DFT results

crystal, space group, theory, remark, result
tetragonal InNiSc2, P4/mmm, r²SCAN, -, absorption cross section per unit volume of a small sphere in water from 400 to 700 nm 14 μm²/μm³; absorption cross section per unit volume of a small sphere in water from 700 to 1350 nm 9.3 μm²/μm³
rhombohedral Al2In3F9, R-3c, HSE06, -, computed bandgap 4.66 eV
K4CdO3, Cc, r²SCAN, -, effective mass of electrons 0.50 m_e
orthorhombic Rh2Y3Si3, Cmcm, r²SCAN, -, closest Rh–Si contact distance 2.42 Å; closest Y–Si contact distance 2.91 Å
tetragonal RhYGe3, I4mm, r²SCAN, -, Re(ε) at 633 nm -1.4; imaginary part of the dielectric constant at a wavelength of 633 nm 26
HfNi2B4, Immm, r²SCAN, -, second-order elastic constant C11 535 GPa; second-order elastic constant C12 130 GPa; second-order elastic constant C13 115 GPa; second-order elastic constant C22 420 GPa; second-order elastic constant C23 123 GPa; second-order elastic constant C33 574 GPa
monoclinic PdCaSi, P21/c, r²SCAN, -, shear modulus 35.2 GPa; Young's modulus of elasticity 89.9 GPa; Poisson ratio 0.28; volumetric mass density 4.93 g/cm^3; B 64.8 GPa; Ranganathan–Ostoja-Starzewski anisotropy index 0.80
tetragonal Co4MgGe6, I-42m, r²SCAN, -, closest Co–Ge contact distance 2.28 Å; closest Mg–Co contact distance 2.84 Å
Fr2WF7, C2/c, HSE06, -, computed E_g^dir 2.18 eV
orthorhombic NiC6N2H4Br2, Pmc21, r2SCAN+rVV10, -, net magnetic moment μ 0.13 μ_B/atom
rhombohedral AgCSO3F3, R-3, r2SCAN+rVV10, -, F-site V_zz 27.7 ×10²¹ V/m²; quadrupole asymmetry parameter for fluorine 0.02
trigonal Mo4W2Ta3, P-3m1, r²SCAN, -, DOS at the Fermi level (SOC included) 0.41 per eV per atom
orthorhombic NiP3O9, Pccn, r2SCAN+U, -, a-axis hole effective mass 1.8 m_e; hole effective mass along b 2.5 m_e
monoclinic PdCoTi, C2/m, r²SCAN, -, d ln μ/d ln V of the magnetic moment μ 1.27; B 167 GPa
tetragonal Ga3Rh4Ge, P4/mmm, r²SCAN, -, imaginary part of the interband dielectric function at 0.5 eV 44; imaginary part of the interband dielectric function at 0.75 eV 32; imaginary part of the interband dielectric function at 1 eV 23; imaginary part of the interband dielectric function at 1.25 eV 20; imaginary part of the interband dielectric function at 1.5 eV 15; imaginary part of the interband dielectric function at 2 eV 16
tetragonal Al2Ag2Sr, P4/nmm, r²SCAN, "metallic, and in good metals electrons carry most of the heat", Pugh's ratio B/G 2.69; longitudinal sound velocity v_L 4.19 km s⁻¹; S-wave velocity V_S 2.09 km s⁻¹; average sound velocity 2.34 km s⁻¹; Debye characteristic temperature 249 K; amorphous limit of the lattice thermal conductivity 0.59 W/mK